First-principles data

A C atom (in a molecule with no bond to the surface; bonded to 3 H and N; one of 6 alike) of intact adsorbed HfCp(NMe2)3 on amorphous SiO2 with 4.1 OH groups/nm² (coverage 0.69 per nm²) was studied in PBEsol ΔSCF on r²SCAN+rVV10 geometries (remark: not checked against measurements; one small patch, and a learned potential made the glass; the surface is metastable, as it has a lower form; at best metastable, as a reacted form is lower), where its C 1s core-level shift relative to C bonded to 3 H and one N in gas-phase CpHf(NMe2)3 equals 0.11 eV.
Within optB88-vdW//rev-vdW-DF2, the dissociation of adsorbed RhO(CH2CHCH2) into adsorbed Rh(CH2CHCH2) and O on Rh(211) (remark: the same calculation in rev-vdW-DF2 missed its lab check) is found to have a forward activation barrier from the adsorbed reactant of 0.37 eV.
gaseous Ru(EtCp)Et(CO)⁺ (doublet, cation of: carbonyl(ethyl)(ethylcyclopentadienyl)ruthenium) was studied in ωB97X-D3(BJ), where its Hirshfeld charge of the ruthenium atom equals 0.44 e, its net Hirshfeld charge on the ethylcyclopentadienyl (EtCp) ligand equals 0.34 e, its Hirshfeld (stockholder) charge of the coordinated ethyl group equals 0.15 e, its Hirshfeld charge on the CO ligand equals 0.07 e, its spin population (Hirshfeld) of the ruthenium atom equals 0.68 and its Hirshfeld spin population on the ethylcyclopentadienyl ligand equals 0.16.
Within transition-state theory on optB88-vdW//r²SCAN+rVV10, the reaction O-H* + Hf(MeCp)2Me2 → O-Hf(MeCp)2Me* + CH4 (Hf(MeCp)2Me2 = dimethylbis(methylcyclopentadienyl)hafnium) at a full inhibitor layer of bis(dimethylamino)dimethylsilane (bound by SiMe2(NMe2)2 + H* → SiC4H12N* + C2H7N; 1.7 per nm²) on amorphous HfO2 with 6.7 OH/nm² (1.19 nm² cell, gas at 10 Pa) (remark: not checked against measurements; one patch of a glass that a learned potential made; with estimated vibrations) is found to have a decadic logarithm of the reverse reaction rate constant, k in s⁻¹, at 250 °C of -15.4, an E_a for desorption of the gaseous product (Arrhenius, 250 °C) of 0.23 eV, a log10[k_des(product) (s⁻¹)] at 250 °C of 10.7 and a base-10 logarithm of the reactive sticking coefficient, 250 °C of -15.8.